1. zincblende GaP in F-43m, pair made of Cd replacing Ga and Cd replacing Ga, charge -1, spin 1/2, about C2v symmetry, nucleus: P with 4 Ga at 2.35 to 2.36 Å, 3.74 Å from the atom with the most spin, mean of 4 alike: r2SCAN on HSE06 geometries (remark: the isotropic part lacks core polarization) ³¹P Fermi contact hyperfine constant 11.8 MHz, ³¹P dipolar HFC A_dip (A∥ = A_iso + 2A_dip) 7.79 MHz